Calculated properties

Formula  Symmetry  Method  Formation energy referenced to the P4/mmm phases of Lu₃RhNi₂ and Lu₃CoNi₂ [meV atom⁻¹]  Poisson's ratio (Voigt–Reuss–Hill average)  Polycrystalline longitudinal elastic wave velocity vl [km/s]  Isotropic aggregate VS [km/s]  Debye temperature from elastic constants [K]
CoLu₆Ni₄Rh  #139  GGA-PBEsol  5.205  0.320  3.841  1.978  255.3